First-principles data

When ordered Ba<sub>2</sub>PCl<sub>0.5</sub>Br<sub>0.5</sub> [P2/m] is calculated with DFT (r2SCAN), the mean distance from the Ba site to its 6 nearest neighbours is 3.329 Å.
When Cs3RbS2 [P-4m2] (at 0.5 GPa) is calculated with DFT (LDA), the static dielectric constant is 6.6.